Simulation summary

When Al-site Hg (Hg_Al) in α-Al2O3 (charge +2, spin 1/2, about C1 symmetry, nucleus: O with 3 Al at 1.84 to 1.96 Å and 1 Hg at 2.10 Å, 4.22 Å from the atom with the most spin) is calculated with PBEsol on HSE06 geometries, the a_iso(¹⁷O) is -27.6 MHz, the axial component of the ¹⁷O hyperfine tensor, (A∥ − A_iso)/2 is -37.9 MHz, the ¹⁷O NQCC is -5.20 MHz and the integrated spin magnetization in the atom's Voronoi volume is 0.225 electrons.
When Bi on Hf's site in monoclinic HfO2 [P21/c] (charge 0, spin 1/2, about C1 symmetry, nucleus: O with 2 Hf at 2.03 to 2.11 Å and 1 Bi at 2.13 Å, 2.13 Å from the atom with the most spin) is calculated with DD-PBE0 on HSE06 geometries (remark: this charge is never the stable one), the a_iso(¹⁷O) is -46.7 MHz, the axial component of the ¹⁷O hyperfine tensor, (A∥ − A_iso)/2 is -18.3 MHz, the ¹⁷O NQCC is -4.01 MHz and the integrated spin magnetization in the atom's Voronoi volume is 0.107 electrons.
When Sn on Zr's site in monoclinic ZrO2 [P21/c] (charge -1, spin 1/2, about C1 symmetry, nucleus: O with 3 Zr at 2.13 to 2.21 Å and 1 Sn at 2.32 Å, 2.32 Å from the atom with the most spin) is calculated with PBEsol on HSE06 geometries (remark: this charge is never the stable one), the a_iso(¹⁷O) is -81.2 MHz, the axial component of the ¹⁷O hyperfine tensor, (A∥ − A_iso)/2 is -10.1 MHz, the ¹⁷O NQCC is -1.26 MHz and the integrated spin magnetization in the atom's Voronoi volume is 0.084 electrons.